DFT results

crystal, system, theory, electron affinity χ [eV]
Hg6 O7 Si2, "sheet, +2.4% uniaxial strain along the shortest lattice vector, other dimensions fixed", LDA, 2.97